First-principles data

Ga diffusion along the coincidence interface of Cu(111) with N-terminated WC-type TaN(0001), coincidence-site match of 4:3 surface cells, θ = 30°, TaN strain -0.6%, -0.6%
functional: DFT (PBEsol)
remark: the same calculation in r2SCAN missed its lab check; an idealized interface
migration energy of the substitutional gallium–copper vacancy complex along [-101]: 0.72 eV
migration energy of the substitutional gallium–copper vacancy complex along [1-21]: 0.72 eV